{"formula": "Pd8SiAs2", "sg": "#12", "xc": "DFT-r2SCAN", "bulk modulus K [GPa]": 164}
{"formula": "titanium selenide (TiSe5)", "sg": "#63", "xc": "r2SCAN+rVV10", "bulk modulus K [GPa]": 32}
{"formula": "YPSe2S2", "sg": "P-1", "xc": "r2SCAN+rVV10", "bulk modulus K [GPa]": 24}
{"formula": "ScHfRu2 intermetallic", "sg": "#225", "xc": "DFT-r2SCAN", "bulk modulus K [GPa]": 184}